formula, space group, system, method, result
ordered In0.25Al0.75P, P-43m, "Re on the Al site (Re(Al)), atomically ordered alloy", DFT-HSE06, Re–P nearest-neighbour bond length for charge -1 2.32 angstrom; Re dopant offset from the lattice site at q = -1 0.04 angstrom
InAlP2, P-4m2, Re on Al's site, DFT-HSE06, Re–P nearest-neighbour bond length for charge +2 2.30 angstrom; Re dopant offset from the lattice site at q = +2 0.01 angstrom; Re–P nearest-neighbour bond length for charge +1 2.31 angstrom; Re dopant offset from the lattice site at q = +1 0.01 angstrom; Re–P nearest-neighbour bond length for charge 0 2.31 angstrom; Re dopant offset from the lattice site at q = 0 0.01 angstrom